First-principles data

Calculations on Sr substituting for Ba in BaCu4O4 [P4/nbm] (1 in 4) with GGA-PBEsol yield a density of states within about 0.4 eV of the Fermi energy of 0.828 states/eV per atom, a near-E_F spin polarization of -17.23 %, a total spin moment per cell of 6.128 μ_B and a highest spin magnetic moment among all atomic sites of 0.269 μ_B.

With r²SCAN-L, we obtain for Au₂Cu [#189] a density of states within about 0.4 eV of the Fermi energy of 0.297 states/eV per atom.

Calculations on lead at the magnesium position in MgMnP [#129] (1/8 substitution) with DFT-LDA yield a density of states within about 0.4 eV of the Fermi energy of 0.741 states/eV per atom, a near-E_F spin polarization of 3.02 %, a total spin moment per cell of 18.45 μ_B and a highest spin magnetic moment among all atomic sites of 2.433 μ_B.

With r²SCAN+SOC, we obtain for Rb substituting for Ba in Ba2HfTaO6 [Fm-3m] (1 in 8) a density of states within about 0.4 eV of the Fermi energy of 0.173 states/eV per atom.